Calculated properties

Within DFT-r2SCAN, a Zn atom (bonded to 4 O; 2.42 Å from the defect) at interstitial H (charge -1; as a hydroxyl; nearest metals Zn at 2.4 Å, In at 2.6 Å, In at 2.7 Å, Ga at 2.9 Å and Zn at 2.9 Å) in amorphous indium gallium zinc oxide with an atomic ratio of In:Ga:Zn = 1:1:2 (remark: such values missed their lab check; a learned potential made the glass; it may ionize in a larger cell; metals trap two of the electrons, and in HSE06 such forms are almost never as stable as charge +1; includes a lasting rearrangement of the glass) is found to have a ⁶⁷Zn quadrupolar coupling constant C_Q of -16.4 MHz and an electric field gradient asymmetry parameter of 0.85.
Within HSE06 on r2SCAN geometries, a Zn atom (bonded to 4 O at 1.88 to 2.26 Å) in a-Ga-Zn-O (cation ratio Ga:Zn = 1:2) (defect-free, melt-quenched sample 5) (remark: such values missed their lab check; a learned potential made the glass) is found to have a ⁶⁷Zn quadrupolar coupling constant C_Q of 37.7 MHz.
Within HSE06 on r2SCAN geometries, a Zn atom (bonded to 4 O; 3.22 Å from the defect) at an O vacancy holding one H (charge -1; as H on metal; the missing O was bonded to 4 Zn; nearest metals Zn at 1.6 Å, Zn at 1.8 Å, Zn at 1.8 Å, Zn at 2.5 Å and Zn at 3.4 Å) in a-Ga-Zn-O (cation ratio Ga:Zn = 1:5) (remark: such values missed their lab check; a learned potential made the glass; metals trap two of the electrons, and in HSE06 such forms are almost never as stable as charge +1) is found to have a ⁶⁷Zn quadrupolar coupling constant C_Q of -19.7 MHz.
Within HSE06 on r2SCAN geometries, a Zn atom (bonded to 4 O at 1.92 to 2.18 Å) in amorphous indium gallium zinc oxide with an atomic ratio of In:Ga:Zn = 1:3:6 (defect-free, melt-quenched sample 6) (remark: such values missed their lab check; a learned potential made the glass) is found to have a ⁶⁷Zn quadrupolar coupling constant C_Q of 24.7 MHz.
Within HSE06 on r2SCAN geometries, a Zn atom (neighbours O at 1.96, 1.96 and 2.15 Å; H at 1.73 Å; nearest metal Zn at 2.63 Å; 1.73 Å from the defect) at an O vacancy with one H 4.3 Å away (charge +1; as H on metal; the missing O was bonded to 2 In and 1 Ga; the metals nearest to the vacant site are Ga at 1.9 Å, In at 2.4 Å, In at 2.9 Å, Zn at 3.3 Å and Zn at 4.0 Å) in a-InGaZnO4 at a low density of 4.75 g/cm³ (remark: such values missed their lab check; a learned potential made the glass) is found to have a ⁶⁷Zn quadrupolar coupling constant C_Q of 21.0 MHz and an electric field gradient asymmetry parameter of 0.75.
A Zn atom (bonded to 4 O; 3.61 Å from the defect) (the lower in coupling of 2 such) at an O vacancy (charge 0; the missing O was bonded to 1 In and 3 Zn; nearest metals Zn at 1.9 Å, In at 2.2 Å, Zn at 2.3 Å, Zn at 2.3 Å and In at 3.3 Å) in a-In-Zn-O (cation ratio In:Zn = 2:1) was studied in LAK on r2SCAN geometries (remark: such values missed their lab check; a learned potential made the glass; includes a lasting rearrangement of the glass; the sign means little, as η is near 1), where its ⁶⁷Zn quadrupolar coupling constant C_Q equals 10.5 MHz.
A Zn atom (bonded to 4 O; 3.14 Å from the defect) at an O vacancy holding two H (charge 0; as two H on metals; the missing O was bonded to 4 Zn; nearest metals Zn at 1.7 Å, Zn at 2.0 Å, Zn at 2.5 Å, Zn at 3.1 Å and Zn at 3.4 Å) in a-In-Zn-O (cation ratio In:Zn = 1:3) was studied in DFT-r2SCAN (remark: such values missed their lab check; a learned potential made the glass; includes a lasting rearrangement of the glass), where its ⁶⁷Zn quadrupolar coupling constant C_Q equals -24.2 MHz and its electric field gradient asymmetry parameter equals 0.16.
A Zn atom (bonded to 5 O; 3.65 Å from the defect) at interstitial H (charge -1; as H on metal; nearest metals Zn at 1.8 Å, In at 1.9 Å, In at 2.3 Å, Zn at 2.8 Å and Zn at 3.2 Å) in amorphous In-Zn oxide (In:Zn = 1:2) was studied in LAK on r2SCAN geometries (remark: such values missed their lab check; a learned potential made the glass; usually not the lowest form at this charge; includes a lasting rearrangement of the glass), where its ⁶⁷Zn quadrupolar coupling constant C_Q equals 17.1 MHz.
Within HSE06 on r2SCAN geometries, a Zn atom (bonded to 4 O; 3.94 Å from the defect) at an O vacancy (charge +2; the missing O was bonded to 1 In and 3 Zn; nearest metals Zn at 2.2 Å, In at 2.3 Å, Zn at 2.3 Å, Zn at 2.9 Å and Zn at 3.7 Å) in amorphous indium gallium zinc oxide with an atomic ratio of In:Ga:Zn = 5:1:6 (remark: such values missed their lab check; a learned potential made the glass; includes a lasting rearrangement of the glass) is found to have a ⁶⁷Zn quadrupolar coupling constant C_Q of -20.7 MHz.
Within HSE06 on r2SCAN geometries, a Zn atom (bonded to 4 O; 2.69 Å from the defect) at an O vacancy (charge 0; the missing O was bonded to 1 In and 3 Zn; nearest metals In at 2.1 Å, Zn at 2.2 Å, Zn at 2.5 Å, Zn at 2.7 Å and Zn at 3.1 Å) in amorphous In-Zn oxide (In:Zn = 1:5) (remark: such values missed their lab check; a learned potential made the glass; it may ionize in a larger cell) is found to have a ⁶⁷Zn quadrupolar coupling constant C_Q of -36.9 MHz.
A Zn atom (bonded to 4 O at 1.92 to 2.03 Å) (the highest in coupling of 3 such) in a-In-Zn-O (cation ratio In:Zn = 1:1) (defect-free, melt-quenched sample 7) was studied in DFT-r2SCAN (remark: such values missed their lab check; a learned potential made the glass), where its ⁶⁷Zn quadrupolar coupling constant C_Q equals 20.4 MHz and its electric field gradient asymmetry parameter equals 0.14.
A Zn atom (bonded to 4 O; 2.97 Å from the defect) at an O vacancy holding two H (charge 0; as two H on metals; the missing O was bonded to 2 In and 2 Zn; nearest metals In at 2.0 Å, Zn at 2.1 Å, Zn at 2.2 Å, In at 2.9 Å and Ga at 3.1 Å) in amorphous indium gallium zinc oxide with an atomic ratio of In:Ga:Zn = 1:1:4 was studied in HSE06 on r2SCAN geometries (remark: such values missed their lab check; a learned potential made the glass), where its ⁶⁷Zn quadrupolar coupling constant C_Q equals 19.5 MHz.
A Zn atom (bonded to 4 O; 3.73 Å from the defect) at an O vacancy (charge +2; the missing O was bonded to 2 In and 2 Zn; nearest metals Zn at 2.1 Å, In at 2.3 Å, In at 2.3 Å, Zn at 2.4 Å and Zn at 3.5 Å) in amorphous indium gallium zinc oxide with an atomic ratio of In:Ga:Zn = 2:1:3 was studied in HSE06 on r2SCAN geometries (remark: such values missed their lab check; a learned potential made the glass), where its ⁶⁷Zn quadrupolar coupling constant C_Q equals -18.8 MHz.
A Zn atom (bonded to 4 O at 1.91 to 2.06 Å) in a-Ga-Zn-O (cation ratio Ga:Zn = 1:1) (defect-free, melt-quenched sample 5) was studied in DFT-r2SCAN (remark: such values missed their lab check; a learned potential made the glass; the sign means little, as η is near 1), where its ⁶⁷Zn quadrupolar coupling constant C_Q equals 14.7 MHz and its electric field gradient asymmetry parameter equals 0.98.
Within HSE06 on r2SCAN geometries, a Zn atom (bonded to 4 O; 2.46 Å from the defect) at an O vacancy (charge +2; the missing O was bonded to 2 Ga and 1 Zn; nearest metals Ga at 2.2 Å, Zn at 2.5 Å, Ga at 2.9 Å, Ga at 3.0 Å and Ga at 3.2 Å) in amorphous indium gallium zinc oxide with an atomic ratio of In:Ga:Zn = 1:4:1 (remark: such values missed their lab check; a learned potential made the glass; includes a lasting rearrangement of the glass) is found to have a ⁶⁷Zn quadrupolar coupling constant C_Q of 25.9 MHz.
A Zn atom (neighbours O at 1.85, 1.86 and 1.89 Å; nearest metal Ga at 2.99 Å; 2.54 Å from the defect) at an O vacancy (charge +2; the missing O was bonded to 2 In, 1 Ga and 1 Zn; nearest metals In at 2.3 Å, In at 2.5 Å, Ga at 2.5 Å, Zn at 2.5 Å and In at 3.3 Å) in amorphous indium gallium zinc oxide with an atomic ratio of In:Ga:Zn = 1:2:1 was studied in LAK on r2SCAN geometries (remark: such values missed their lab check; a learned potential made the glass), where its ⁶⁷Zn quadrupolar coupling constant C_Q equals 61.5 MHz and its electric field gradient asymmetry parameter equals 0.20.